Relaxed structures from a DFT study of interstitial H near the interface of pseudomorphic Al0.5Ga0.5N on GaN(0001)

They can include metastable forms and reference structures, such as a clean host or a free molecule. Learned potentials proposed many of the starting structures, and made any amorphous part.

A periodic cell (Al40Ga120HN160, net moment 1 μB), relaxed in r2SCAN:
321
Lattice="12.7344 0 0 0 11.0283 0 0 0 25.6158" pbc="T T T"
N 0.002 1.84 0.729
N 3.18 1.825 0.722
N 6.365 1.84 0.729
N 9.547 1.838 0.678
N 1.577 4.601 0.722
N 7.954 4.593 0.678
N 11.142 4.596 0.725
N 3.184 7.352 0.73
N 6.362 7.351 0.678
N 9.55 7.353 0.724
N 12.731 7.352 0.68
N 1.591 10.11 0.726
N 4.773 10.108 0.68
N 7.959 10.111 0.724
N 11.139 10.11 0.678
N 4.781 4.6 0.757
Ga 11.134 0.916 1.345
Ga 9.542 3.673 1.344
Ga 7.952 6.43 1.343
Ga 6.362 9.186 1.344
Ga 12.725 9.188 1.345
Ga 1.587 0.915 1.377
Ga 4.777 0.908 1.364
Ga 7.965 0.922 1.357
Ga 3.175 3.673 1.367
Ga 6.378 3.677 1.372
Ga 12.727 3.676 1.377
Ga 1.582 6.442 1.365
Ga 4.781 6.445 1.373
Ga 11.145 6.437 1.357
Ga 3.188 9.195 1.36
Ga 9.555 9.194 1.355
N 1.589 0.918 3.319
N 4.775 0.916 3.311
N 7.96 0.92 3.305
N 11.139 0.918 3.298
N 3.18 3.675 3.313
N 6.369 3.676 3.316
N 9.547 3.676 3.298
N 12.732 3.676 3.319
N 1.588 6.436 3.311
N 4.776 6.437 3.316
N 7.955 6.432 3.297
N 11.143 6.434 3.306
N 3.184 9.192 3.308
N 6.364 9.189 3.298
N 9.551 9.191 3.304
N 12.731 9.19 3.299
Ga 6.368 1.836 3.948
Ga 9.55 1.839 3.943
Ga 12.728 1.836 3.95
Ga 4.775 4.596 3.948
Ga 7.96 4.597 3.947
Ga 11.137 4.596 3.945
Ga 3.182 7.355 3.95
Ga 6.369 7.354 3.947
Ga 9.548 7.352 3.938
Ga 12.73 7.355 3.949
Ga 1.588 10.106 3.946
Ga 4.776 10.107 3.949
Ga 7.957 10.109 3.939
Ga 11.141 10.11 3.943
Ga 3.183 1.836 3.952
Ga 1.589 4.597 3.952
N 3.182 1.838 5.902
N 6.366 1.838 5.9
N 9.549 1.839 5.896
N 12.732 1.838 5.901
N 1.59 4.596 5.902
N 4.774 4.596 5.9
N 7.958 4.596 5.899
N 11.14 4.596 5.898
N 3.182 7.353 5.901
N 6.367 7.353 5.899
N 9.549 7.352 5.893
N 12.732 7.353 5.9
N 1.59 10.108 5.899
N 4.774 10.109 5.901
N 7.957 10.11 5.894
N 11.141 10.11 5.896
Ga 1.589 0.919 6.536
Ga 4.774 0.919 6.535
Ga 7.958 0.919 6.533
Ga 11.14 0.919 6.534
Ga 3.182 3.677 6.536
Ga 6.366 3.676 6.535
Ga 9.549 3.676 6.533
Ga 12.731 3.676 6.535
Ga 1.59 6.434 6.535
Ga 4.774 6.434 6.535
Ga 7.959 6.434 6.533
Ga 11.139 6.434 6.533
Ga 3.182 9.191 6.537
Ga 6.367 9.191 6.534
Ga 9.549 9.19 6.53
Ga 12.732 9.191 6.534
N 1.591 0.92 8.493
N 4.774 0.92 8.49
N 7.957 0.919 8.49
N 11.142 0.919 8.488
N -0.001 3.676 8.492
N 3.183 3.677 8.491
N 6.366 3.676 8.492
N 9.55 3.677 8.488
N 1.591 6.433 8.49
N 4.774 6.433 8.493
N 7.958 6.434 8.488
N 11.141 6.433 8.49
N -0.001 9.191 8.489
N 3.182 9.19 8.494
N 6.367 9.191 8.488
N 9.55 9.191 8.487
Ga 3.184 1.839 9.121
Ga 6.365 1.838 9.123
Ga 9.551 1.839 9.118
Ga 12.732 1.838 9.123
Ga 1.592 4.596 9.121
Ga 4.773 4.595 9.124
Ga 7.959 4.596 9.119
Ga 11.14 4.595 9.122
Ga 0 7.353 9.119
Ga 3.181 7.351 9.123
Ga 6.367 7.353 9.119
Ga 9.549 7.353 9.12
Ga 1.589 10.11 9.123
Ga 4.776 10.111 9.12
Ga 7.957 10.109 9.12
Ga 11.142 10.11 9.118
N 3.184 1.841 11.081
N 6.363 1.838 11.085
N 9.552 1.84 11.075
N 12.731 1.838 11.086
N 1.593 4.596 11.081
N 4.771 4.594 11.086
N 7.959 4.597 11.077
N 11.139 4.594 11.083
N 0.001 7.354 11.077
N 3.18 7.35 11.085
N 6.367 7.354 11.077
N 9.547 7.352 11.08
N 1.587 10.11 11.084
N 4.777 10.112 11.078
N 7.956 10.108 11.08
N 11.143 10.111 11.075
Ga 1.593 0.921 11.705
Ga 4.771 0.919 11.715
Ga 7.96 0.919 11.7
Ga 11.138 0.918 11.711
Ga 0 3.678 11.705
Ga 3.18 3.676 11.718
Ga 6.367 3.678 11.704
Ga 9.548 3.675 11.711
Ga 1.587 6.432 11.715
Ga 4.776 6.434 11.704
Ga 7.957 6.433 11.711
Ga 11.142 6.435 11.7
Ga 3.184 9.192 11.7
Ga 6.365 9.19 11.711
Ga 9.551 9.192 11.702
Ga 12.73 9.19 11.711
N 1.625 0.939 13.667
N 4.742 0.903 13.691
N 7.993 0.937 13.658
N 11.11 0.901 13.682
N 0.033 3.697 13.666
N 3.152 3.659 13.697
N 6.398 3.697 13.666
N 9.52 3.658 13.682
N 1.559 6.414 13.691
N 7.93 6.417 13.681
N 4.808 6.451 13.666
N 11.172 6.454 13.657
N 3.215 9.21 13.656
N 6.337 9.174 13.682
N 9.582 9.21 13.659
N 12.701 9.174 13.682
Al 3.184 1.839 14.264
Ga 6.373 1.837 14.261
Al 9.551 1.839 14.256
Ga 12.731 1.838 14.262
Al 1.592 4.596 14.264
Ga 4.777 4.597 14.271
Al 7.963 4.599 14.252
Ga 11.14 4.6 14.263
Ga 3.184 7.357 14.261
Al 6.372 7.355 14.252
Ga 9.552 7.355 14.268
Al 12.73 7.355 14.253
Ga 1.592 10.107 14.263
Al 4.776 10.107 14.253
Ga 7.962 10.111 14.267
Al 11.141 10.11 14.257
N 7.932 4.58 16.15
N 3.151 1.823 16.178
N 9.518 1.821 16.155
N 0.024 1.853 16.225
N 6.403 1.853 16.225
N 1.562 4.576 16.178
N 11.168 4.617 16.226
N 6.341 7.337 16.15
N 12.695 7.337 16.151
N 3.213 7.376 16.225
N 9.58 7.372 16.233
N 1.62 10.123 16.227
N 4.744 10.086 16.151
N 7.991 10.128 16.232
N 11.108 10.091 16.156
N 4.804 4.613 16.255
Al 1.581 0.913 16.773
Ga 4.784 0.905 16.774
Al 7.969 0.92 16.789
Ga 11.13 0.913 16.794
Ga 3.177 3.674 16.793
Al 6.389 3.673 16.77
Ga 9.544 3.672 16.791
Al 12.722 3.673 16.773
Ga 1.581 6.449 16.774
Ga 7.954 6.431 16.793
Al 11.144 6.437 16.789
Al 4.783 6.455 16.77
Al 3.187 9.197 16.787
Ga 6.365 9.188 16.791
Al 9.555 9.193 16.791
Ga 12.722 9.188 16.792
N 1.606 0.922 18.666
N 4.763 0.883 18.736
N 7.998 0.941 18.687
N 0.01 3.689 18.666
N 6.433 3.687 18.665
N 1.552 6.442 18.736
N 4.817 6.487 18.666
N 11.176 6.454 18.688
N 3.219 9.215 18.686
N 9.586 9.212 18.689
N 11.108 0.901 18.758
N 9.521 3.656 18.756
N 7.928 6.414 18.758
N 6.343 9.175 18.756
N 12.696 9.175 18.757
N 3.153 3.66 18.851
Al 3.179 1.746 19.249
Al 1.509 4.639 19.25
Ga 4.877 4.655 19.234
Ga -0.001 1.839 19.322
Ga 6.383 1.836 19.321
Al 9.547 1.836 19.326
Al 7.972 4.595 19.325
Ga 11.137 4.603 19.327
Ga 3.188 7.366 19.32
Al 6.377 7.364 19.325
Ga 9.559 7.36 19.327
Al 12.718 7.361 19.325
Ga 1.591 10.102 19.326
Al 4.779 10.096 19.324
Ga 7.972 10.117 19.327
Al 11.134 10.109 19.327
Ga 3.19 3.681 21.13
N 3.15 1.779 21.162
N 9.515 1.819 21.219
N 1.524 4.597 21.162
N 4.835 4.631 21.231
N 7.923 4.574 21.217
N 6.33 7.333 21.217
N 12.7 7.332 21.219
N 4.739 10.091 21.218
N 11.107 10.091 21.219
N 0.036 1.86 21.286
N 6.394 1.858 21.285
N 11.176 4.613 21.29
N 3.214 7.368 21.284
N 9.582 7.372 21.289
N 1.623 10.13 21.289
N 7.99 10.13 21.29
Al 1.59 0.921 21.863
Ga 4.775 0.911 21.865
Al 7.966 0.922 21.863
Ga 11.132 0.914 21.862
Al 0 3.676 21.864
Al 6.379 3.675 21.86
Ga 9.543 3.671 21.862
Ga 1.583 6.439 21.865
Al 4.779 6.445 21.86
Ga 7.952 6.43 21.862
Al 11.146 6.438 21.863
Al 3.188 9.195 21.862
Ga 6.361 9.187 21.862
Al 9.555 9.194 21.863
Ga 12.722 9.187 21.862
H 3.118 3.64 23.035
N 1.634 0.943 23.756
N 4.735 0.9 23.82
N 7.991 0.944 23.755
N 11.111 0.903 23.818
N 0.042 3.702 23.756
N 6.397 3.7 23.752
N 9.515 3.656 23.817
N 1.555 6.409 23.82
N 4.81 6.449 23.752
N 7.923 6.413 23.818
N 11.178 6.455 23.755
N 3.219 9.207 23.755
N 6.332 9.171 23.817
N 9.586 9.214 23.755
N 12.699 9.172 23.818
N 3.144 3.654 24.045
Ga 0.005 1.842 24.4
Ga 6.372 1.841 24.401
Al 9.547 1.837 24.401
Ga 4.827 4.626 24.445
Al 7.959 4.595 24.401
Ga 11.14 4.601 24.395
Ga 3.188 7.355 24.401
Al 6.367 7.354 24.401
Ga 9.555 7.358 24.394
Al 12.725 7.356 24.403
Ga 1.594 10.106 24.396
Al 4.774 10.101 24.403
Ga 7.965 10.114 24.394
Al 11.137 10.11 24.401
Al 3.179 1.777 24.468
Al 1.535 4.623 24.468

A periodic cell (Al40Ga120HN160, net moment 1 μB), relaxed in r2SCAN:
321
Lattice="12.7344 0 0 0 11.0283 0 0 0 25.6158" pbc="T T T"
N 3.177 1.831 0.687
N 6.364 1.838 0.728
N 9.544 1.837 0.682
N 12.731 1.838 0.728
N 1.585 4.593 0.687
N 4.774 4.594 0.734
N 7.953 4.593 0.682
N 11.14 4.596 0.728
N 3.18 7.354 0.734
N 6.364 7.352 0.687
N 9.548 7.353 0.728
N 12.724 7.352 0.687
N 1.588 10.108 0.728
N 4.769 10.106 0.683
N 7.957 10.11 0.728
N 11.136 10.108 0.682
Ga 4.767 0.913 1.341
Ga 11.132 0.916 1.338
Ga 3.173 3.67 1.34
Ga 9.541 3.672 1.338
Ga 1.579 6.43 1.34
Ga 7.951 6.429 1.341
Ga 6.358 9.188 1.341
Ga 12.723 9.188 1.341
Ga 1.591 0.92 1.353
Ga 7.96 0.922 1.351
Ga -0.001 3.678 1.353
Ga 6.37 3.677 1.353
Ga 4.778 6.436 1.352
Ga 11.141 6.435 1.353
Ga 3.184 9.194 1.354
Ga 9.551 9.193 1.351
N 1.588 0.919 3.307
N 4.769 0.917 3.299
N 7.956 0.919 3.305
N 11.136 0.917 3.297
N 3.177 3.673 3.299
N 6.365 3.676 3.307
N 9.544 3.674 3.297
N 12.731 3.676 3.306
N 1.584 6.431 3.299
N 4.773 6.433 3.306
N 7.953 6.431 3.299
N 11.139 6.433 3.307
N 3.18 9.191 3.307
N 6.361 9.189 3.299
N 9.548 9.19 3.305
N 12.727 9.189 3.299
Ga 3.18 1.837 3.937
Ga 6.362 1.836 3.935
Ga 9.547 1.838 3.937
Ga 12.728 1.836 3.934
Ga 1.588 4.595 3.937
Ga 4.77 4.593 3.934
Ga 7.956 4.594 3.938
Ga 11.137 4.593 3.934
Ga 3.178 7.351 3.934
Ga 6.364 7.352 3.938
Ga 9.545 7.351 3.935
Ga 12.73 7.352 3.938
Ga 1.586 10.108 3.935
Ga 4.772 10.109 3.939
Ga 7.954 10.108 3.934
Ga 11.138 10.109 3.937
N 3.179 1.837 5.893
N 6.362 1.837 5.892
N 9.546 1.837 5.893
N 12.729 1.837 5.892
N 1.587 4.594 5.893
N 4.77 4.594 5.891
N 7.954 4.594 5.894
N 11.137 4.594 5.892
N 3.178 7.351 5.891
N 6.363 7.351 5.894
N 9.545 7.351 5.892
N 12.729 7.351 5.894
N 1.586 10.108 5.892
N 4.771 10.108 5.894
N 7.954 10.108 5.891
N 11.138 10.108 5.893
Ga 1.586 0.918 6.526
Ga 4.771 0.918 6.527
Ga 7.954 0.918 6.526
Ga 11.138 0.918 6.526
Ga 3.179 3.675 6.526
Ga 6.362 3.675 6.526
Ga 9.546 3.675 6.527
Ga 12.729 3.675 6.526
Ga 1.587 6.432 6.526
Ga 4.77 6.432 6.526
Ga 7.954 6.432 6.527
Ga 11.137 6.432 6.526
Ga 3.178 9.189 6.526
Ga 6.363 9.189 6.527
Ga 9.545 9.189 6.526
Ga 12.729 9.189 6.527
N 1.586 0.918 8.484
N 4.77 0.918 8.482
N 7.953 0.917 8.484
N 11.137 0.918 8.482
N 3.178 3.675 8.482
N 6.361 3.675 8.484
N 9.545 3.675 8.482
N 12.728 3.675 8.484
N 1.586 6.432 8.482
N 4.769 6.432 8.484
N 7.954 6.432 8.482
N 11.137 6.432 8.484
N 3.178 9.189 8.484
N 6.362 9.189 8.482
N 9.545 9.189 8.484
N 12.729 9.189 8.482
Ga 3.179 1.837 9.115
Ga 6.361 1.836 9.118
Ga 9.546 1.837 9.116
Ga 12.728 1.836 9.118
Ga 1.587 4.594 9.115
Ga 4.769 4.593 9.118
Ga 7.955 4.594 9.115
Ga 11.136 4.593 9.118
Ga 3.177 7.35 9.118
Ga 6.363 7.351 9.115
Ga 9.544 7.35 9.118
Ga 12.73 7.351 9.115
Ga 1.585 10.107 9.118
Ga 4.771 10.108 9.115
Ga 7.953 10.107 9.118
Ga 11.138 10.108 9.116
N 3.18 1.838 11.07
N 6.359 1.835 11.076
N 9.547 1.838 11.07
N 12.726 1.835 11.076
N 1.588 4.595 11.07
N 4.768 4.592 11.076
N 7.956 4.595 11.07
N 11.134 4.592 11.076
N 3.175 7.349 11.076
N 9.543 7.349 11.076
N 6.364 7.352 11.07
N 12.731 7.352 11.07
N 1.584 10.106 11.076
N 4.772 10.109 11.07
N 7.951 10.106 11.076
N 11.139 10.109 11.071
Ga 1.587 0.918 11.703
Ga 4.768 0.916 11.713
Ga 7.955 0.918 11.703
Ga 11.135 0.916 11.714
Ga 3.176 3.673 11.713
Ga 6.363 3.675 11.703
Ga 9.543 3.673 11.714
Ga 12.73 3.675 11.703
Ga 1.584 6.431 11.713
Ga 4.771 6.433 11.703
Ga 7.952 6.431 11.714
Ga 11.138 6.433 11.703
Ga 3.179 9.19 11.703
Ga 6.36 9.188 11.714
Ga 9.546 9.19 11.704
Ga 12.726 9.188 11.714
N 1.618 0.936 13.655
N 4.739 0.9 13.679
N 7.986 0.936 13.656
N 11.106 0.899 13.68
N 0.026 3.693 13.656
N 3.147 3.657 13.679
N 6.394 3.693 13.656
N 9.514 3.656 13.68
N 1.555 6.414 13.68
N 7.923 6.414 13.68
N 4.802 6.45 13.656
N 11.168 6.45 13.656
N 3.21 9.208 13.656
N 6.331 9.171 13.68
N 9.577 9.207 13.657
N 12.697 9.171 13.68
Al 3.179 1.836 14.261
Ga 6.363 1.837 14.273
Al 9.546 1.837 14.262
Ga 12.73 1.837 14.273
Al 1.586 4.594 14.26
Ga 4.771 4.594 14.272
Al 7.954 4.594 14.261
Ga 11.138 4.595 14.273
Ga 3.179 7.352 14.272
Al 6.363 7.351 14.261
Ga 9.546 7.352 14.274
Al 12.729 7.351 14.261
Ga 1.587 10.109 14.273
Al 4.771 10.108 14.261
Ga 7.955 10.108 14.274
Al 11.137 10.108 14.262
N 3.145 1.817 16.155
N 9.513 1.817 16.157
N 0.024 1.853 16.231
N 6.392 1.853 16.231
N 1.553 4.574 16.155
N 4.801 4.611 16.23
N 7.922 4.575 16.155
N 11.166 4.612 16.231
N 6.33 7.332 16.156
N 12.695 7.332 16.156
N 3.208 7.369 16.23
N 9.575 7.368 16.233
N 1.615 10.126 16.231
N 4.739 10.09 16.155
N 7.983 10.124 16.233
N 11.104 10.088 16.157
Al 1.591 0.921 16.797
Ga 4.763 0.914 16.802
Al 7.958 0.92 16.798
Ga 11.129 0.913 16.803
Ga 3.17 3.67 16.798
Al 6.369 3.676 16.793
Ga 9.538 3.67 16.802
Al 12.731 3.676 16.794
Ga 1.578 6.428 16.798
Al 4.775 6.435 16.794
Ga 7.945 6.427 16.803
Al 11.141 6.434 16.798
Al 3.183 9.194 16.794
Ga 6.354 9.184 16.803
Al 9.55 9.191 16.799
Ga 12.721 9.184 16.802
N 1.621 0.94 18.691
N 7.989 0.936 18.692
N 0.025 3.693 18.685
N 6.403 3.692 18.685
N 4.805 6.453 18.686
N 11.172 6.452 18.692
N 3.213 9.216 18.685
N 9.58 9.208 18.692
N 4.739 0.901 18.761
N 11.105 0.898 18.762
N 3.146 3.656 18.756
N 9.514 3.655 18.761
N 1.554 6.414 18.756
N 7.92 6.413 18.763
N 6.329 9.17 18.763
N 12.697 9.17 18.762
Ga 0.001 1.842 19.332
Al 3.174 1.836 19.331
Ga 6.371 1.841 19.332
Al 9.541 1.833 19.331
Al 1.578 4.589 19.32
Ga 4.782 4.596 19.317
Al 7.95 4.59 19.331
Ga 11.145 4.598 19.332
Al 6.354 7.347 19.334
Al 12.725 7.348 19.331
Ga 3.185 7.361 19.318
Ga 9.552 7.355 19.333
Ga 1.594 10.114 19.332
Al 4.766 10.107 19.331
Ga 7.961 10.111 19.333
Al 11.133 10.104 19.332
N 3.143 1.819 21.225
N 9.511 1.815 21.224
N 1.531 4.562 21.205
N 7.923 4.572 21.224
N 6.319 7.326 21.227
N 12.694 7.33 21.225
N 4.737 10.094 21.224
N 11.101 10.085 21.224
N 0.023 1.853 21.294
N 6.398 1.851 21.294
N 4.827 4.597 21.269
N 11.166 4.612 21.294
N 3.209 7.4 21.269
N 9.576 7.368 21.295
N 1.615 10.132 21.294
N 7.985 10.123 21.295
Al 1.59 0.924 21.865
Ga 4.763 0.917 21.864
Al 7.96 0.917 21.865
Ga 11.128 0.91 21.863
Ga 3.171 3.677 21.86
Al 6.377 3.672 21.862
Ga 9.538 3.669 21.864
Al 12.728 3.675 21.863
Ga 1.583 6.425 21.859
Al 4.759 6.426 21.866
Ga 7.941 6.426 21.863
Al 11.141 6.434 21.865
Al 3.183 9.204 21.862
Ga 6.351 9.181 21.863
Al 9.55 9.19 21.865
Ga 12.721 9.184 21.863
H 3.202 5.527 22.664
N 1.622 0.936 23.761
N 4.739 0.895 23.824
N 7.991 0.94 23.76
N 11.103 0.899 23.823
N 3.145 3.638 23.842
N 0.031 3.696 23.76
N 6.4 3.695 23.759
N 9.512 3.655 23.824
N 1.538 6.422 23.841
N 7.923 6.412 23.824
N 4.821 6.461 23.78
N 11.171 6.454 23.761
N 3.215 9.212 23.76
N 6.331 9.171 23.824
N 9.582 9.211 23.761
N 12.692 9.172 23.823
Ga 0 1.84 24.391
Al 3.176 1.821 24.406
Ga 6.368 1.839 24.392
Al 9.543 1.836 24.399
Al 1.581 4.59 24.407
Ga 4.782 4.592 24.402
Al 7.953 4.593 24.399
Ga 11.143 4.598 24.391
Ga 3.183 7.362 24.402
Al 6.373 7.357 24.406
Ga 9.551 7.355 24.392
Al 12.715 7.357 24.405
Ga 1.59 10.11 24.392
Al 4.77 10.105 24.4
Ga 7.961 10.114 24.391
Al 11.133 10.109 24.399

A periodic cell (Al40Ga120HN160, charge +1), relaxed in r2SCAN:
321
Lattice="12.7344 0 0 0 11.0283 0 0 0 25.6158" pbc="T T T"
N 3.172 1.828 0.676
N 6.365 1.826 0.724
N 9.54 1.828 0.676
N 12.727 1.835 0.722
N 1.587 4.589 0.683
N 7.951 4.583 0.681
N 11.138 4.59 0.72
N 6.35 7.332 0.665
N 9.54 7.342 0.718
N 12.723 7.344 0.672
N 3.174 7.352 0.717
N 1.581 10.105 0.72
N 4.763 10.1 0.673
N 7.949 10.095 0.718
N 11.13 10.1 0.673
N 4.777 4.554 0.78
Ga 4.762 0.904 1.346
Ga 11.129 0.907 1.338
Ga 9.547 3.662 1.341
Ga 1.571 6.426 1.345
Ga 4.768 6.435 1.344
Ga 7.948 6.42 1.342
Ga 11.138 6.429 1.35
Ga 6.35 9.178 1.337
Ga 9.549 9.182 1.349
Ga 12.715 9.18 1.338
Ga 1.579 0.912 1.357
Ga 7.966 0.903 1.356
Ga 3.137 3.647 1.384
Ga 6.409 3.65 1.405
Ga 12.727 3.672 1.354
Ga 3.177 9.197 1.36
N 1.585 0.912 3.303
N 4.765 0.91 3.296
N 7.953 0.909 3.303
N 11.132 0.91 3.293
N 3.169 3.663 3.316
N 6.367 3.664 3.329
N 9.541 3.667 3.294
N 12.728 3.671 3.302
N 1.581 6.425 3.295
N 4.766 6.421 3.29
N 7.947 6.423 3.293
N 11.135 6.427 3.299
N 3.176 9.184 3.303
N 6.355 9.178 3.289
N 9.543 9.182 3.298
N 12.723 9.182 3.292
Ga 9.545 1.83 3.941
Ga 12.723 1.831 3.938
Ga 4.766 4.587 3.945
Ga 11.134 4.588 3.937
Ga 3.173 7.343 3.937
Ga 6.358 7.342 3.938
Ga 9.542 7.345 3.935
Ga 12.724 7.347 3.939
Ga 1.579 10.1 3.938
Ga 4.768 10.1 3.942
Ga 7.95 10.096 3.936
Ga 11.134 10.102 3.938
Ga 3.175 1.823 3.952
Ga 6.36 1.819 3.95
Ga 1.577 4.591 3.95
Ga 7.961 4.591 3.952
N 3.175 1.83 5.898
N 6.358 1.829 5.897
N 9.542 1.832 5.891
N 12.725 1.832 5.89
N 1.582 4.59 5.896
N 4.767 4.589 5.893
N 7.953 4.59 5.898
N 11.134 4.589 5.889
N 3.175 7.345 5.888
N 6.357 7.345 5.888
N 9.541 7.346 5.888
N 12.726 7.347 5.89
N 1.582 10.103 5.89
N 4.767 10.103 5.891
N 7.949 10.102 5.888
N 11.133 10.104 5.889
Ga 1.581 0.912 6.532
Ga 4.767 0.911 6.535
Ga 7.952 0.91 6.531
Ga 11.134 0.913 6.528
Ga 3.175 3.67 6.532
Ga 6.359 3.67 6.532
Ga 9.544 3.67 6.532
Ga 12.724 3.67 6.531
Ga 1.583 6.429 6.531
Ga 4.766 6.428 6.531
Ga 7.95 6.429 6.53
Ga 11.133 6.427 6.528
Ga 3.174 9.184 6.529
Ga 6.359 9.183 6.529
Ga 9.542 9.184 6.528
Ga 12.725 9.185 6.528
N 1.582 0.915 8.485
N 4.766 0.915 8.485
N 7.95 0.915 8.485
N 11.134 0.916 8.48
N 3.175 3.673 8.483
N 6.358 3.672 8.485
N 9.542 3.672 8.483
N 12.725 3.672 8.485
N 1.583 6.43 8.482
N 4.766 6.43 8.484
N 7.949 6.43 8.482
N 11.133 6.429 8.483
N 3.174 9.186 8.483
N 6.358 9.186 8.481
N 9.541 9.186 8.482
N 12.725 9.187 8.48
Ga 3.175 1.835 9.118
Ga 6.358 1.834 9.12
Ga 9.543 1.835 9.117
Ga 12.724 1.834 9.12
Ga 1.583 4.593 9.117
Ga 4.765 4.591 9.121
Ga 7.951 4.593 9.117
Ga 11.132 4.591 9.12
Ga 3.173 7.348 9.12
Ga 6.359 7.35 9.118
Ga 9.541 7.349 9.119
Ga 12.726 7.35 9.117
Ga 1.581 10.105 9.119
Ga 4.767 10.105 9.118
Ga 7.949 10.104 9.119
Ga 11.134 10.107 9.116
N 3.176 1.839 11.071
N 6.356 1.836 11.076
N 9.544 1.838 11.071
N 12.723 1.836 11.076
N 1.585 4.596 11.071
N 4.764 4.593 11.077
N 7.952 4.595 11.071
N 11.131 4.593 11.076
N 3.172 7.35 11.077
N 9.539 7.35 11.075
N 6.36 7.352 11.071
N 12.727 7.352 11.07
N 1.58 10.107 11.076
N 4.768 10.109 11.071
N 7.947 10.107 11.076
N 11.136 10.11 11.069
Ga 1.584 0.919 11.702
Ga 4.764 0.918 11.713
Ga 7.951 0.919 11.702
Ga 11.132 0.917 11.713
Ga 3.173 3.675 11.713
Ga 6.359 3.676 11.703
Ga 9.54 3.674 11.713
Ga 12.726 3.676 11.703
Ga 1.58 6.431 11.713
Ga 4.768 6.433 11.704
Ga 7.948 6.431 11.713
Ga 11.135 6.433 11.702
Ga 3.175 9.19 11.703
Ga 6.356 9.188 11.713
Ga 9.543 9.19 11.701
Ga 12.723 9.188 11.712
N 1.615 0.94 13.656
N 4.736 0.904 13.679
N 7.982 0.94 13.656
N 11.103 0.903 13.679
N 0.023 3.696 13.656
N 3.144 3.661 13.681
N 6.39 3.697 13.657
N 9.511 3.66 13.68
N 1.552 6.417 13.68
N 7.919 6.417 13.68
N 4.798 6.454 13.658
N 11.165 6.453 13.655
N 3.206 9.211 13.657
N 6.328 9.174 13.68
N 9.574 9.211 13.655
N 12.694 9.174 13.678
Al 3.175 1.841 14.258
Ga 6.36 1.841 14.27
Al 9.543 1.841 14.258
Ga 12.726 1.841 14.27
Al 1.583 4.597 14.258
Ga 4.768 4.598 14.271
Al 7.951 4.597 14.258
Ga 11.135 4.598 14.269
Ga 3.176 7.355 14.269
Al 6.359 7.355 14.258
Ga 9.544 7.355 14.268
Al 12.725 7.355 14.256
Ga 1.583 10.113 14.268
Al 4.767 10.113 14.255
Ga 7.953 10.113 14.268
Al 11.134 10.112 14.257
N 3.142 1.825 16.156
N 9.51 1.823 16.155
N 0.021 1.86 16.231
N 6.389 1.86 16.232
N 1.551 4.579 16.155
N 4.797 4.617 16.235
N 7.918 4.579 16.155
N 11.164 4.616 16.231
N 6.326 7.338 16.157
N 12.692 7.338 16.153
N 3.204 7.375 16.233
N 9.573 7.374 16.229
N 1.611 10.133 16.228
N 4.734 10.098 16.151
N 7.982 10.132 16.229
N 11.101 10.095 16.154
Al 1.586 0.928 16.79
Ga 4.759 0.921 16.793
Al 7.956 0.927 16.79
Ga 11.127 0.918 16.794
Ga 3.167 3.676 16.795
Al 6.364 3.683 16.791
Ga 9.536 3.675 16.795
Al 12.73 3.683 16.791
Ga 1.572 6.432 16.789
Al 4.771 6.442 16.79
Ga 7.947 6.431 16.789
Al 11.138 6.439 16.789
Al 3.178 9.203 16.782
Ga 6.352 9.195 16.786
Al 9.547 9.197 16.788
Ga 12.717 9.19 16.792
N 1.618 0.95 18.688
N 7.987 0.946 18.688
N 0.028 3.704 18.69
N 6.394 3.703 18.693
N 4.802 6.465 18.694
N 11.169 6.458 18.687
N 3.208 9.227 18.678
N 6.328 9.185 18.748
N 9.578 9.215 18.686
N 4.735 0.909 18.758
N 11.103 0.906 18.757
N 3.145 3.665 18.764
N 9.512 3.663 18.759
N 1.546 6.418 18.752
N 7.924 6.417 18.752
N 12.693 9.177 18.755
Al 3.171 1.841 19.32
Ga 6.368 1.846 19.319
Al 9.541 1.841 19.321
Ga 12.731 1.85 19.321
Al 1.579 4.599 19.322
Ga 4.776 4.606 19.314
Al 7.95 4.598 19.321
Ga 11.143 4.605 19.322
Ga 3.166 7.376 19.291
Al 6.369 7.366 19.296
Ga 9.553 7.361 19.319
Al 12.718 7.356 19.319
Ga 1.585 10.124 19.314
Al 4.763 10.116 19.314
Ga 7.961 10.12 19.316
Al 11.13 10.112 19.32
N 3.142 1.827 21.222
N 9.509 1.823 21.217
N 1.557 4.582 21.226
N 7.916 4.578 21.222
N 12.689 7.336 21.216
N 6.347 7.357 21.189
N 4.732 10.098 21.214
N 11.097 10.093 21.216
N 0.021 1.866 21.287
N 6.391 1.863 21.29
N 4.803 4.645 21.302
N 11.169 4.617 21.289
N 3.187 7.401 21.254
N 9.575 7.372 21.286
N 1.606 10.142 21.279
N 7.985 10.133 21.283
Al 4.774 6.504 21.728
Al 1.579 0.931 21.846
Ga 4.761 0.919 21.848
Al 7.963 0.923 21.845
Ga 3.176 3.679 21.837
Al 6.366 3.685 21.842
Ga 1.573 6.441 21.843
Ga 7.947 6.431 21.844
Al 3.168 9.218 21.838
Ga 6.356 9.201 21.844
Ga 12.714 9.191 21.849
Ga 11.127 0.917 21.852
Ga 9.54 3.672 21.853
Al 12.732 3.684 21.857
Al 11.138 6.437 21.853
Al 9.548 9.194 21.851
N 1.599 0.943 23.745
N 8.008 0.913 23.746
H 4.29 5.716 23.694
N 4.748 6.626 23.657
N 9.579 9.198 23.749
N 3.189 9.262 23.741
N 4.737 0.899 23.818
N 11.103 0.895 23.814
N 3.152 3.635 23.825
N 6.431 3.649 23.754
N 9.515 3.649 23.817
N 0.04 3.702 23.756
N 1.557 6.418 23.813
N 7.907 6.399 23.811
N 11.168 6.448 23.751
N 6.317 9.158 23.81
N 12.686 9.166 23.812
Al 3.145 1.783 24.397
Ga 6.407 1.76 24.392
Al 9.55 1.829 24.394
Ga 12.721 1.847 24.388
Al 1.58 4.6 24.408
Al 7.971 4.587 24.404
Ga 11.144 4.595 24.385
Ga 9.55 7.347 24.383
Al 12.711 7.348 24.391
Al 6.381 7.353 24.397
Ga 3.097 7.462 24.404
Ga 1.558 10.129 24.386
Al 4.762 10.106 24.392
Ga 7.964 10.088 24.384
Al 11.128 10.103 24.391
Ga 4.827 4.154 24.573
